First-principles data

formula  case  method  remark  result
heavily doped Si (Fd-3m) with Ga substituting for 0.463% of the host atoms (2.3×10²⁰ cm⁻³)  without spin-orbit coupling, periodic arrangement of neutral dopant atoms, undoped bulk r2SCAN cell dimensions  LAK on r2SCAN geometries  not checked against measurements  impurity scattering potential for holes (rms matrix element times cell volume) at q = 0.39 Å⁻¹ and 0.12 eV from the valence band edge 130 eV Å³
Al in place of one Si atom in the top plane of the Si/Ti-terminated C54-TiSi2(131) surface  c > b > a cell setting  RPBE on rescaled rev-vdW-DF2 geometries  the same calculation in rev-vdW-DF2 missed its lab check on pure metals  E_sub (Al replacing Si, solid Al and Si as references) 0.32 eV; solute segregation energy (zero at the corresponding site 4.6 Å deep, negative where this site is more stable) -0.07 eV
amorphous InGaZnO₄ with 6.9 OH/nm²  reaction BuSH → SBu* + H* (by S-H scission; BuSH = butanethiol), slab cell with a surface area of 1.16 nm²  rev-vdW-DF2//r2SCAN+rVV10  not checked against measurements; one patch of a glass that a learned potential made; the slab has a lower form  reaction energy from the separated reactants to the adsorbed products -1.63 eV
zincblende InSb  substitutional Cu impurity at the In site  r2SCAN+rVV10 with HSE06 band edges  a further charge may be stable; this method missed its lab check  maximum stable charge state, q_max 0.00 e
TiN(111) with a full O layer on the sites of the next N layer and one third of the O terminated by H, versus amorphous SiO₂ (4.1 OH/nm²)  initial uptake of MoCl5 after the inhibitor bis(dimethylamino)dimethylsilane (100 Pa; a full layer wherever it stays), at 10 Pa precursor  transition-state theory on r2SCAN+rVV10 (no better than guessing on published processes)  this method missed its lab check on sticking probabilities; first steps on ideal surfaces, not a film's selectivity; one patch of a glass that a learned potential made; the slab has a lower form; this approach missed its lab check on selectivity; uptake on oxidised TiN is rough  decimal log of the ratio of uptake rates on oxidized TiN and on SiO₂ at 250 °C 6.8
clean TiN(100)  reaction HfCp(NMe2)3 → C11H22HfN3* + H* (by C-H scission, with the H going to the surface's N; HfCp(NMe2)3 = (cyclopentadienyl)tris(dimethylamido)hafnium), slab cell with a surface area of 1.16 nm²  r2SCAN+rVV10  not checked against measurements  reaction energy before product desorption, relative to the separated reactants, with the surface annealed -1.15 eV
solid Zr(C13H14)(OMe)(Me) (C13H14 has SMILES CC(C)(c1ccc[cH-]1)c1ccc[cH-]1)  P21/c molecular crystal with 4 formula units in the primitive unit cell  r2SCAN-D4//rev-vdW-DF2  the same calculation in rev-vdW-DF2 missed its lab check on differences between like compounds  magnitude of the static lattice energy (vibrations neglected) 96.7 kJ mol⁻¹; Δ_subH at 298 K (approximated by static Δ_subE − 2RT) 91.8 kJ mol⁻¹; ΔE_disp (D4 part of the static sublimation energy) 60.1 kJ mol⁻¹
HfO2 on In-terminated InAs(001)  In atom (bonded to 4 As at 2.64 to 2.66 Å; 6.6 Å into the InAs from the interface) in a stack  r2SCAN ΔSCF on HSE06 geometries  atoms' shifts narrowly missed their lab check; one small model of the interface  In 3d binding energy shift relative to the average inside the InAs layer 0.02 eV
wurtzite ZnO doped with 16.7% Ca on the cation sites  σ = 0, single SQS configuration, Zn₄₀Ca₈O₄₈  LDA  the same calculation in r2SCAN+rVV10 missed its lab check  ε∞,⊥ 4.49; high-frequency dielectric constant parallel to the c axis 4.55
dissociative electron attachment to gas-phase Ni(O₂CH) giving O₂CH⁻ and Ni  -  CCSD(T)//ωB97X-D3(BJ)  not checked against measurements  minimum energy thermochemically required for the reaction at 0 K 0.83 eV
Pt-substitutional La in freestanding ML 1T-PtSe₂  -  HSE  such sites, shapes and spins missed their lab check  total spin magnetisation (q = -1) 0.0 Bohr magnetons; nearest-neighbor distance of the La atom (to Se) in the -1 charge state 2.95 Å; net Bader charge of La in the -1 charge state 1.86 e
slab model of the tetragonal HfO₂ (100) surface (P42/nmc, free-standing, 8 cation layers)  top and bottom surfaces each with 1 additional O bonded as peroxide per 37 Å² in-plane cell, indices in the 3.6 × 3.6 × 5.2 Å basis  r2SCAN+rVV10  not checked against measurements; it may have no barrier to the lower form; only metastable  average bond distance in metal layer 1 counting inward from the surface (mean of top and bottom) 2.092 Å; average bond distance in metal layer 2 counting inward from the surface (mean of top and bottom) 2.161 Å; average bond distance in metal layer 3 counting inward from the surface (mean of top and bottom) 2.157 Å; average bond distance in metal layer 4 counting inward from the surface (mean of top and bottom) 2.151 Å